DFT-PBEsol gives Cu2SiTe3 in Cc a ΔH_f of -0.05 eV atom⁻¹.

PBE0 gives Se replacing Ti in tetragonal PbTiO3 (1 out of 8) a calculated largest eigenvalue gap in the neighborhood of the Fermi level of 4.101 eV and a calculated gap between the highest occupied and lowest unoccupied levels of 4.101 eV.

PET-MAD-S 1.6 (machine-learned potential) predicts that Ba2MgS2I2 in I4/mmm has a lowest optical-branch frequency at the BZ center (negative for an imaginary mode) of 52.73 cm-1.

vdW-DF2 predicts that a neutral Ta vacancy in Ti8Ta2C5 in P-1 (cell size N_atoms = 30) has a density of states within about 0.4 eV of the Fermi energy of 0.670 states/eV per atom.

SevenNet-l3i5 (machine-learned potential) gives neutral Mo on the Te site (site 1 of 3) in ordered MoS0.5Te1.5 in P-6m2 (supercell size: 48 atoms, reference: pure elements) (remark: doubtful: it includes the strain energy of another functional's geometry) a formation energy of 2.62 eV.

HSE03 predicts that a beta-NaGaO2(010) slab (7.2-Å-thick slab) has a calculated E_g of 3.79 eV.

MS-B86bl gives V3SiC in Pnma a density of states within about 0.4 eV of the Fermi energy of 0.588 states/eV per atom.

AM05 gives In2MnHf2S6 in C2/m a maximum atom-resolved spin moment of 4.207 μB.

DFT-HSE06 predicts that RhAsS in Pmn2_1 has a calculated E_g of 0.84 eV. Experimentally, RhAsS (phase not stated) has a band gap of 1.2 eV.

HISS predicts that CoRh2Pd12 in C2/m (remark: doubtful: it includes the strain energy of another functional's geometry) has an excess enthalpy over a mechanical mixture of R-3m RhPd4 and R-3m CoPd4 of -113.1 meV atom⁻¹.

rVV10 predicts that Ga replacing Mo (site 2 of 3) in Mo3VSe3Te5 in P3m1 (1 out of 9) has a lattice parameter a of 3.539 Å, a cell length c of 27.47 Å, a mean distance between the dopant and its 6 nearest neighbours of 2.768 Å and a relative change in mean atomic volume of 1.782 %.

DFT-r2SCAN predicts that the (11-20) surface of RhPd in P3m1 (6.8 Å film) (remark: doubtful) has a density of states within about 0.2 eV of the Fermi energy of 1.702 states/eV per atom.

DFT-PBEsol predicts that a neutral Co vacancy (site 1 of 4) in ordered Ta0.5Nb0.5WCo4 in P3m1 (cell size N_atoms = 36) has a density of states within about 0.4 eV of the Fermi energy of 1.453 states/eV per atom, a spin polarization around the Fermi energy of -4.89 %, a net spin magnetic moment per cell of 3.509 μB and a maximum atom-resolved spin moment of 0.744 μB.

DFT-r2SCAN predicts that a CeRuSi3(100) slab in I4mm (4.1-Å-thick slab) has a surface formation energy of 1.53 J m⁻².

DFT-HSE06 gives Zn replacing Ir in B2 IrAl (1 out of 16) (remark: doubtful: it includes the strain energy of another functional's geometry) an energy of substitution of 2.40 eV.

SG4 gives ordered Hf0.75Zr0.25RhCuZn in I222 a density of states within about 0.4 eV of the Fermi energy of 0.551 states/eV per atom.

r²SCAN+rVV10 gives Se replacing Cl (site 1 of 2) in Na2CaGeCl6 in R3 (1 out of 24) a net spin magnetic moment per cell of 1 μB and a maximum atom-resolved spin moment of 0.262 μB.

DFT-r2SCAN gives WV2IrO8 in Imm2 (remark: doubtful; without LO-TO splitting) a highest-frequency Γ mode without LO–TO splitting of 816 cm-1.

DFT-r2SCAN predicts that Ge replacing Si (site 1 of 2) in coesite (SiO2) (1 out of 8) has a lattice parameter a of 7.201 Å, a length of lattice vector b of 12.51 Å, a cell length c of 7.173 Å, a mean distance between the dopant and its 4 nearest neighbours of 1.727 Å and a relative change in mean atomic volume of 2.092 %.

DFT-HSE06 predicts that an Y3Ni2AuIn3(10-10) slab in P-62m (19.5-Å-thick slab) (remark: doubtful: it includes the strain energy of another functional's geometry) has a surface formation energy of 1.37 J m⁻².

rev-vdW-DF2 gives GeGaBiS in P3m1 a density of states within about 0.4 eV of the Fermi energy of 0.101 states/eV per atom.

DFT-HSE06 predicts that a Ga3BN3P(11-20) slab in P3m1 (7.9-Å-thick slab) has a CBM depth below vacuum of 3.59 eV.

DFT-HSE06 gives an ordered In0.8Al0.2P0.4Sb0.6(010) slab in Cm (8.7-Å-thick slab) a calculated E_g of 1.57 eV.

DFT-PBEsol predicts that a MnCo3(100) slab in I4/mmm (5.2-Å-thick slab) has a calculated E_g of 0.00 eV.

DFT-r2SCAN predicts that a neutral Mg vacancy (8-fold site) in Mg4Sc5Au in P4/mmm (40-atom cell) has a density of states within about 0.4 eV of the Fermi energy of 0.987 states/eV per atom.

HISS predicts that a V5Ru2(100) slab in C2/m (4.6-Å-thick slab) has a calculated E_g of 0.00 eV.

DFT-PBEsol predicts that Zr3RuRh2 in P4/mmm has a density of states within about 0.4 eV of the Fermi energy of 0.791 states/eV per atom.

HSE06+D3(BJ) predicts that a neutral F interstitial in BiSF in Pnma (cell size N_atoms = 24) has a calculated gap between the highest occupied and lowest unoccupied levels of 1.402 eV, a net spin magnetic moment per cell of 1 μB and a maximum atom-resolved spin moment of 0.433 μB.

N12 predicts that a RhAu3Cu4(100) slab in C2/m (8.0-Å-thick slab) has an electron work function of 4.49 eV.

DFT-r2SCAN gives a TaMnFeSn(110) slab in F-43m (8.6-Å-thick slab) an average nearest-neighbor distance of 2.606 Å, a film thickness (nucleus to nucleus) of 7.621 Å and a minimum atomic pair distance r_min of 2.535 Å.

revTPSS gives a neutral Si vacancy (site 4 of 5) in ordered Si0.5Sn0.5 in Imm2 (30-atom supercell, Sn-rich conditions) (remark: doubtful: it includes the strain energy of another functional's geometry) a formation energy of 1.38 eV.

DFT-PBEsol gives a neutral Pt-on-W antisite (next to 4 Ni and 8 W) in W6PtNi in P4/mmm (32-atom cell) a density of states within about 0.4 eV of the Fermi energy of 0.736 states/eV per atom.